Simulation summary

formula & space group & system & theory & result \\
\hline
ScAsS$_{4}$ & I$\bar{4}$, #82 & - & hybrid DFT (HSE06) & a-axis length 6.140 Å; unit-cell edge length c 8.675 Å; ρ$_{calc}$ 2.520 g/cm^3; average distance from each atom to its closest neighbor 2.220 Å; average distance d$_{avg}$ from Sc to the 4 nearest atoms 2.481 Å \\
Fr$_{2}$Ni$_{3}$S$_{4}$ & Fmmm, #69 & - & DFT (r2SCAN) & a-axis length 5.939 Å; lattice constant b 10.10 Å; unit-cell edge length c 15.48 Å \\
YInV2O8 & I-4m2 & Nb substituting for V (site 2 of 2), 1 in 6 & DFT (r2SCAN) & a-axis length 7.019 Å; unit-cell edge length c 6.332 Å; mean distance between the dopant and its 4 nearest neighbours 1.828 Å; relative change in volume per atom 1.815 % \\
Zr$_{5}$Sb$_{3}$S & P6$_{3}$/mcm, #193 & - & DFT (r2SCAN) & a-axis length 8.461 Å; unit-cell edge length c 6.094 Å \\
Ga5AlAs5Sb & Cm & S substituting for Sb, 1 in 4 & DFT (r2SCAN) & a-axis length 7.014 Å; lattice constant b 12.17 Å; unit-cell edge length c 7.037 Å; mean distance between the dopant and its 4 nearest neighbours 2.495 Å; relative change in volume per atom -0.524 % \\
monoclinic BaGaO$_8$P$_2$ & C2/m, monoclinic & - & DFT (r2SCAN) & a-axis length 8.109 Å; lattice constant b 5.171 Å; unit-cell edge length c 7.778 Å \\
RbKSc$_{2}$S$_{4}$ & P$\bar{6}$m2, #187 & - & DFT (r2SCAN) & a-axis length 3.835 Å; unit-cell edge length c 14.86 Å \\
MoReS$_{4}$ & Pc, #7 & - & r²SCAN+D3(BJ) & a-axis length 6.387 Å; lattice constant b 6.365 Å; unit-cell edge length c 5.468 Å; ρ$_{calc}$ 6.400 g/cm^3; average distance from each atom to its closest neighbor 2.376 Å; conventional unit cell angle β 106.7 deg \\